Calculated properties

At the DFT (r2SCAN) level, Ti_Hf–Sr_Hf in ferroelectric orthorhombic hafnium dioxide (remark: the host may rearrange around Sr_Hf–Ti_Hf(+1); the host may rearrange around Sr_Hf(+1)) shows an E_bind (positive means attraction) for (Sr_Hf–Ti_Hf)⁺¹ from Sr_Hf⁺¹ + Ti_Hf⁰ of 0.62 eV.